| compound | symmetry | system | method | d(Zn–Te) of the most stretched bond at shear strain γ = 0% [Å] | d(Zn–Te) of the most stretched bond at shear strain γ = 1.4% [Å] | d(Zn–Te) of the most stretched bond at shear strain γ = 3.5% [Å] | d(Zn–Te) of the most stretched bond at shear strain γ = 7% [Å] | d(Zn–Te) of the most stretched bond at shear strain γ = 10.5% [Å] | d(Zn–Te) of the most stretched bond at shear strain γ = 14% [Å] |
|---|---|---|---|---|---|---|---|---|---|
| zinc telluride (ZnTe) | F-43m, cubic | fully relaxed (111)[-1-12] shear deformation | r2SCAN meta-GGA | 2.648 | 2.648 | 2.650 | 2.654 | 2.663 | 2.676 |